DFT results

PBEsol run on NiAs-type PtSn [P63/mmc] finished: bulk modulus = 147 GPa
MACE-MPA-0 (machine-learned potential) run on Cu9In2Ge [P4/mmm] finished: bulk modulus = 114 GPa
PET-OMat-S (machine-learned potential) run on MnPtPdNi5 [P4/mmm] finished: bulk modulus = 182 GPa
PBEsol run on Ag2CdGeTe3Se [Cm] finished: bulk modulus = 47 GPa
r2SCAN run on HfZrAg [I4mm] finished: bulk modulus = 115 GPa
SevenNet-0 (machine-learned potential) run on LaY2O4 [Cmcm] finished: bulk modulus = 115 GPa
MACE-MPA-0 (machine-learned potential) run on VIr2Zn [P4/mmm] finished: bulk modulus = 224 GPa
PET-OMat-S (machine-learned potential) run on CoPdAs [F-43m] finished: bulk modulus = 136 GPa
EAM (force field) run on W2MoCo [R-3m] finished: bulk modulus = 169 GPa
SevenNet-l3i5 (machine-learned potential) run on CsAcS2 [P63/mmc] finished: bulk modulus = 30 GPa
MACE-MPA-0 (machine-learned potential) run on SrAuGa6 [P4/mmm] finished: bulk modulus = 57 GPa
Stillinger-Weber (force field) run on Cd5Hg2Te7 [R3m] finished: bulk modulus = 43 GPa
r2SCAN run on YOs2Ge2 [I4/mmm] finished: bulk modulus = 162 GPa
PBEsol run on Y2Co2In [P4/mbm] finished: bulk modulus = 92 GPa
SevenNet-l3i5 (machine-learned potential) run on Ag2HgSnS4 [Ama2] finished: bulk modulus = 49 GPa
SevenNet-l3i5 (machine-learned potential) run on NiPt2PdSi4 [Pm] finished: bulk modulus = 159 GPa
PET-OMAD-S (machine-learned potential) run on Rb2GeBr2I2 [I4/mmm] finished: bulk modulus = 16 GPa
HSE06 run on Li2MgY3S6 [C2/m] finished: bulk modulus = 64 GPa
PET-OMat-S (machine-learned potential) run on TaV3Co4Si4 [Pm] finished: bulk modulus = 210 GPa
r2SCAN run on ordered Cs2RbSb0.5P0.5 [P-6m2], fixed Cs4K2SbP cell finished: bulk modulus = 14 GPa
rVV10 run on C6H8B2Se4 [P-1] finished: bulk modulus = 12 GPa
r2SCAN+rVV10 run on PSiF7 [P-1] finished: bulk modulus = 11 GPa
PBEsol run on MgMnRh2 [Fm-3m] (remark: not the ground state) finished: bulk modulus = 159 GPa
r2SCAN run on BaPb2Te2Se [Immm], fixed SrPb2Te2Se cell finished: bulk modulus = 50 GPa
vdW-DF-cx run on TiNbSb [P4/nmm] finished: bulk modulus = 147 GPa
PET-OMat-S (machine-learned potential) run on Nb5Mn [P4/mmm] finished: bulk modulus = 185 GPa
PBEsol run on Ti4CdAg [Pmmn] finished: bulk modulus = 112 GPa
PET-OMAD-S+D3(BJ) (machine-learned potential) run on Au2SnS2Se [Cmc21] finished: bulk modulus = 31 GPa
r2SCAN run on V2Fe [I4/mmm] (remark: doubtful) finished: bulk modulus = 170 GPa
vdW-DF2 run on RbTlHg2Sb2 [P-3m1], fixed CsTlHg2Sb2 cell finished: bulk modulus = 15 GPa
PET-OMAD-S (machine-learned potential) run on B2AsSb [R3m] finished: bulk modulus = 114 GPa
MACE-MPA-0 (machine-learned potential) run on ordered ScSn0.75Ge0.25 [Pmm2] finished: bulk modulus = 73 GPa